Q: What does DFT (PBE) give for MgZn3O4 (Pmc21) (Pmc21 order with 42% unlike pairs)?
A: The E_form is -1.75 eV/atom.

Task: estimate the SevenNet-l3i5 (machine-learned potential) result for monoclinic Ta3Al3N8 (Pm).
Answer: E_form -1.12 eV/atom

Task: estimate the PET-OMat-S (machine-learned potential) result for monoclinic Y3Sc4N7 (C2/m).
Answer: E_form -1.84 eV/atom

Task: estimate the PET-MAD-S 1.6+D3(BJ) (machine-learned potential) result for monoclinic ordered In0.75Ga0.25Te (Pm).
Answer: E_form -0.45 eV/atom

Task: estimate the SevenNet-0 (machine-learned potential) result for cubic SnZrSrBaO6 (F-43m).
Answer: E_form -2.76 eV/atom

Q: What does DFT (PBE) give for trigonal Al3P2As (P3m1)?
A: The E_form is -0.58 eV/atom.

Q: What does r2SCAN+rVV10 give for trigonal GeSi2C3 (P3m1) (remark: doubtful: it includes the strain energy of another functional's geometry)?
A: The E_form is 0.57 eV/atom.

Q: What does DFT-LDA give for MgZn3P2S (P4/mmm)?
A: The E_form is -0.08 eV/atom.

Q: What does SCAN give for Ti2TaHfSi4 (Pmmm) (remark: doubtful: it includes the strain energy of another functional's geometry)?
A: The E_form is -0.42 eV/atom.

Task: estimate the DFT (r2SCAN) result for rhombohedral PtCoMo2Si2 (R-3m) (remark: doubtful: it includes the strain energy of another functional's geometry).
Answer: E_form 0.20 eV/atom

Task: estimate the DFT (PBEsol) result for monoclinic Fe3Ru3Nd2Si4 (P2/m).
Answer: E_form -0.57 eV/atom

Task: estimate the r2SCAN+D3(BJ) result for tetragonal SnHgF6 (P4/mmm).
Answer: E_form -2.08 eV/atom

Q: What does PBE+D3(BJ) give for orthorhombic AlB7As8 (Fmm2)?
A: The E_form is 0.51 eV/atom.

Task: estimate the DFT (PBE) result for Al2InN3 (I4/mmm).
Answer: E_form -0.48 eV/atom

Q: What does DFT (PBEsol) give for monoclinic CdSnGe2Sb4 (Cm) (remark: doubtful)?
A: The E_form is 0.24 eV/atom.

Task: estimate the RPBE result for orthorhombic Ga2TaSc (Pmmm).
Answer: E_form -0.30 eV/atom

Q: What does LAK give for hexagonal Nb3GeS4O (P-6m2) (remark: doubtful: it includes the strain energy of another functional's geometry)?
A: The E_form is -0.69 eV/atom.

Q: What does PW91 give for monoclinic Fe2CdSr3O6 (C2/m)?
A: The E_form is -2.06 eV/atom.

Task: estimate the DFT (PBEsol) result for orthorhombic CuY2CsS4 (Cmcm).
Answer: E_form -1.72 eV/atom

Task: estimate the DFT (PBEsol) result for trigonal Ni5Pt (P-3m1).
Answer: E_form 0.05 eV/atom

Task: estimate the DFT (PBE) result for tetragonal Ga2InP2As (I-4m2).
Answer: E_form -0.32 eV/atom

Q: What does PBE+U give for orthorhombic Fe2Ru2GdGe2 (Pnnm)?
A: The E_form is -0.35 eV/atom.

Task: estimate the PBE+D3(BJ) result for trigonal ordered MoS0.5Se1.5 (P-3m1).
Answer: E_form -0.75 eV/atom

Q: What does DFT (PBE) give for hexagonal PdCo (P-6m2)?
A: The E_form is 0.09 eV/atom.